free-standing (001) slab of polar orthorhombic (Pca21) Hf<sub>0.5</sub>Zr<sub>0.5</sub>O<sub>2</sub> with 4 cation layers, 2 H<sub>2</sub>O adsorbed for every 26 Å² of each face, alternately stacked Hf and Zr planes, polar direction parallel to c | r2SCAN+rVV10 (remark: not checked against measurements; it may have no barrier to the lower form; only metastable) | polar displacement at the film center normalized to the bulk value (along the bulk polar direction) 19 % | magnitude of the in-plane cation off-centering relative to the anions at the slab center 0.071 Å | polar displacement of cations relative to anions at the film center, toward the positive surface 0.055 Å